- (100) CuZn$_2$Al surface (No. 139), slab thickness = 7.5 Å: r2SCAN meta-GGA vacuum work function 4.5 eV
- (110) HfPdCuIn surface (No. 216), slab thickness = 11.3 Å: r2SCAN meta-GGA vacuum work function 4.3 eV
- (11-20) Fe$_5$Co surface (No. 164), slab thickness = 4.0 Å: r2SCAN meta-GGA vacuum work function 4.9 eV
- Ir2Co3Ag (P3m1), (11-20) surface, 6.6 Å film: r2SCAN meta-GGA vacuum work function 4.5 eV
- (100) Ag$_8$Al surface (No. 139), slab thickness = 4.3 Å: GGA-PBEsol (remark: doubtful) vacuum work function 4.3 eV
- Hf$_2$S$_3$Te (No. 12), isolated sheet, 3-layer slab: rVV10 (remark: doubtful) vacuum work function 5.2 eV
- FeSn (iron monostannide), film, in (10-11) orientation,, approximately 8 Å thick, with Ge on the outermost Sn sites: r2SCAN meta-GGA (remark: doubtful) vacuum work function 4.5 eV
- (110) SrCa$_2$Zn$_3$ surface (No. 123), slab thickness = 7.8 Å: r2SCAN meta-GGA vacuum work function 3.0 eV